First-principles data

Calculations on the reaction [C5H6O2]H* + Ru(EtCp)(dmpd) → [C5H6O2]Ru(EtCp)* + Hdmpd (Ru(EtCp)(dmpd) = (2,4-dimethylpentadienyl)(ethylcyclopentadienyl)ruthenium) at a full inhibitor layer of acetylacetone (enol) (bound by Hacac → C5H7O2* + ½ H2; 2.5 per nm²) on bare Ru(0001) slab (1.57 nm² surface unit cell) with r2SCAN+rVV10 (remark: not checked against measurements) yield a reaction energy (from the separated reactants to the adsorbed products) of -0.08 eV and a reaction energy (from the separated reactants to the separated products) of 0.73 eV. Calculations on the reaction C2H5S* → C2H5* + S* at a full inhibitor layer of diethyl sulfide (bound by Et2S → C2H5S* + C2H5*; 2.7 per nm²) on bare W(110) slab (1.48 nm² surface unit cell) with rev-vdW-DF2//r2SCAN+rVV10 (remark: r2SCAN+rVV10 missed its lab check on layers' densities and losses; the products may lie far above their lowest places) yield a reaction energy (to the adsorbed products) of -0.79 eV. Calculations on CH3C(N)NC(CH2)CHO(a) → CH3C(N)NC(CH2)CO(a) + H(a) on the Cu(111) facet with RPBE//rev-vdW-DF2 (remark: not checked against measurements) yield a reaction energy (each species adsorbed separately) of 0.49 eV. With RPBE//rev-vdW-DF2, we obtain for H2O* + F* -> HF* + OH* on Ir (111) (remark: not checked against measurements) a reaction energy (each species adsorbed separately) of 0.23 eV. With RPBE//r2SCAN+rVV10, we obtain for the etch step *TaCl3 + *Cl → TaCl4(g) (the Ta is an adatom, and takes Cl from the terrace) on Ta(110) with 4.9 Cl/nm² on the terrace (surface unit cell of 1.23 nm²) (remark: not checked against measurements) a reaction energy (to the adsorbed product in its lowest form found) of 0.04 eV. With rev-vdW-DF2, we obtain for the reaction CH2CC* → CHCC* + H* on Mo(111) (remark: not checked against measurements) a reaction energy (each species adsorbed separately) of -0.01 eV. Calculations on the elementary step Mo(NH3)Cl5* → Mo(NH3)Cl4* + Cl* on β-Mo2N(001) (Mo/N termination) with rev-vdW-DF2 (remark: this method puts whole depositions too far uphill) yield a reaction energy (each species adsorbed separately) of -2.77 eV. Calculations on the reaction O-H* + Ru(EtCp)2 → O-Ru(EtCp)* + EtCpH (Ru(EtCp)2 = bis(ethylcyclopentadienyl)ruthenium) at a full inhibitor layer of butyltrihydroxysilane (bound by Si(nBu)(OH)3 + H* → SiC4H11O2* + H2O; 2.8 per nm²), less one molecule per cell, on amorphous SiO2 with 4.1 OH per nm² (1.45 nm² cell) with HSE06-D3(BJ)//r2SCAN+rVV10 (remark: not checked against measurements; one patch of a glass that a learned potential made; the separated products may be too high; the slab has a lower form) yield a reaction energy (from the separated reactants to the separated products) of 1.42 eV. Calculations on the reaction N-H* + HfCp(NMe2)3 → N-Hf(C5H5)(NMe2)2* + HNMe2 (HfCp(NMe2)3 = (cyclopentadienyl)tris(dimethylamido)hafnium) at a full inhibitor layer of CF3COOH (bound by CF3COOH + NH2* → C2O2F3* + NH3; 3.4 per nm²), less one molecule per cell, on amorphous Si3N4 film surface with NH2 and NH site densities of 4.3 and 4.3 nm⁻², respectively (1.16 nm² surface unit cell) with optB88-vdW//r2SCAN+rVV10 (remark: not checked against measurements; its edge-sharing tetrahedra may be unusually reactive; one patch of a glass that a learned potential made; the slab has a lower form) yield a reaction energy (from the separated reactants to the adsorbed products) of 0.24 eV and a reaction energy (from the separated reactants to the separated products) of -0.28 eV. Calculations on the reaction Co(iPr-amd)2* → Co(CH3CH(CH2)NC(CH3)NCH(CH3)CH3)(iPr-amd)* + H* on Al/Co-terminated CoAl(110) (iPr-amd: N,N'-diisopropylacetamidinate) with r2SCAN+rVV10//rev-vdW-DF2 (remark: this method puts whole depositions too far uphill; the energy of spin polarization is rev-vdW-DF2's; the program warned about an electronic state; may be off by tenths of an eV, from the treatment of spin; may be bound too weakly, as this method favours another spin; the slab's lower magnetic state isn't used) yield a reaction energy (each species adsorbed separately) of -1.19 eV. With HSE06-D3(BJ)//r2SCAN+rVV10, we obtain for the reaction BuSH → SBu* + H* (by S-H scission; BuSH = butanethiol) on aminated monoclinic HfO2(001), with 3.8 bridging NH2 and 3.8 bridging OH per nm² (1.06 nm² cell) (remark: not checked against measurements; the slab has a lower form) a reaction energy (from the separated reactants to the adsorbed products, with the surface annealed) of -0.99 eV. Calculations on the reaction O-[C4H12NSi]* + WCl5 → O-WCl4* + [C4H12NSi]Cl at a full inhibitor layer of bis(dimethylamino)dimethylsilane (bound by SiMe2(NMe2)2 + H* → SiC4H12N* + C2H7N; 1.8 per nm²), less one molecule per cell, on a-Al2O3 with a surface OH coverage of 7.2 per nm² (1.11 nm² surface unit cell) with r2SCAN+rVV10 (remark: not checked against measurements; one patch of a glass that a learned potential made; other bonds change too; the slab has a lower form) yield a reaction energy (from the separated reactants to the adsorbed products) of -1.26 eV and a reaction energy (from the separated reactants to the separated products) of -0.83 eV.